perturbation theory for the dielectric response (r2SCAN) run on orthorhombic F5TeTl (Pnma, no. 62) finished: ε∞ (polaron model input) = 2.79
HSE06 with spin-orbit coupling where it matters, at 300 K run on In2SnSe4 (C2/m) finished: HSE06 hole DOS mass = 0.37 m₀
G0W0@r2SCAN, with spin-orbit coupling where it matters, at 300 K run on tetragonal BiCaK (P4/nmm, no. 129) finished: hole DOS effective mass (G0W0) = 4.44 m₀
DFT-r2SCAN run on cubic Os17Re12 (I-43m, no. 217) finished: E_form = 0.20 eV/atom